Compound	Symmetry	Method	C46 [GPa]
Ag3MgF6	P21/c	r2SCAN	7.9